hexagonal La2O3, defect pair of a Si-for-La substitution and a N-for-O substitution (Si_La–N_O), net charge +2, at the O lattice position having 4 La atoms 2.37 to 2.45 Å away; r²SCAN; Bader charge of La (one atom 4.1 Å from the defect's centre) 2.10 e; Bader charge of La (one atom 4.2 Å from the defect's centre) 2.12 e; Bader charge of O (one atom 4.3 Å from the defect's centre) -1.39 e; Bader charge of La (one atom 4.8 Å from the defect's centre) 2.11 e; Bader charge of La (one atom 5.0 Å from the defect's centre) 2.12 e
Cu in Fm-3m, #225, La diffusion via vacancies, substituting for Cu, as a complex with a vacant Cu site; r²SCAN; Bader charge of La (at the transition state) 1.16 e; magnetic moment of La (at the transition state) 0 μB; relaxation volume (at the transition state) 19.2 Å³; shortest La-Cu distance (at the transition state) 2.67 Å
Ta4N5 in I4/m, #87, added La atom, on a Ta site, having kicked out the Ta atom; r²SCAN; Bader charge of La 1.64 e; magnetic moment of La 0 μB; relaxation volume 23.4 Å³; shortest La-N distance 2.33 Å
an extra La atom in amorphous Y2Si2O7, charge +3, mean over cells; r²SCAN (remark: a learned potential made the glass); Bader charge of La (at the start of migration) 2.29 e; net spin moment (at the start of migration) 0.0 μB; distance from La to its nearest atom (at the start of migration) 2.34 Å; strain energy of the glass (at the start of migration) 5.73 eV
RuAl in Pm-3m, #221, La diffusion via vacancies, substituting for Al, as a complex with a vacant Al site; r²SCAN (remark: a structure wasn't relaxed in its final electronic state); Bader charge of La (at the transition state) 0.76 e; magnetic moment of La (at the transition state) 0 μB; relaxation volume (at the transition state) 13.3 Å³; shortest La-Ru distance (at the transition state) 2.56 Å; shortest La-Al distance (at the transition state) 3.07 Å